First-principles data

formula	symmetry	case	theory	remark	formation energy E_f [eV]
Hg3Zn5S7Se	P3m1	neutral Zn vacancy (site 5 of 5), 48-atom cell, from the pure elements	PET-OMat-S (machine-learned potential)	-	3.41
rhombohedral mercury zinc sulfide (HgZnS2)	R3m, rhombohedral	neutral antisite Zn on the Hg sublattice (Zn_{Hg}), 28-atom supercell, referenced to the pure elements	GGA-PBEsol	-	-1.39
trigonal TiMo3Se4Te4	P3m1, trigonal	neutral vacancy on the Mo sublattice (V_{Mo}) (site 2 of 3), 36-atom supercell, referenced to the pure elements	DFT-LDA	doubtful: it includes the strain energy of another functional's geometry	3.83
orthorhombic Y-Zn-Al compound Y6Zn5Al	Cmmm, orthorhombic	neutral antisite Al on the Y sublattice (Al_{Y}) (next to 1 Al and 7 Zn), 36-atom supercell, referenced to the pure elements	r²SCAN	-	0.80
trigonal Nb3V2C2N3	P3m1, trigonal	neutral vacancy on the N sublattice (v_{N}) (next to 6 Nb), 40-atom supercell, referenced to the pure elements	HSE	doubtful: it includes the strain energy of another functional's geometry	3.26
rhombohedral InSb3SeTe5	R3m, rhombohedral	neutral antisite Se on the Sb sublattice (Se_{Sb}) (site 3 of 3), 40-atom supercell, referenced to the pure elements	r²SCAN+D3(BJ)	-	1.15
trigonal Co-Ni compound Co7Ni2	P-31m, trigonal	neutral vacancy on the Co sublattice (V_{Co}) (next to 6 Co and 6 Ni), 27-atom host supercell, Ni-rich regime	GGA-PBEsol	-	2.03
monoclinic Cd5B3O9Cl	Cm, monoclinic	neutral vacancy on the Cd sublattice (V_{Cd}) (next to 2 Cl and 4 O), 36-atom supercell, referenced to the pure elements	rev-vdW-DF2	doubtful: it includes the strain energy of another functional's geometry	4.43